Calculated properties

Calculations on Rb5RhTeO2 (P4/mmm) with SevenNet-l3i5+D3(BJ) (machine-learned potential) yield a K_0 of 19 GPa. Calculations on Co₁₇La₂ (R3̄m) with GGA-PBEsol yield a K_0 of 167 GPa.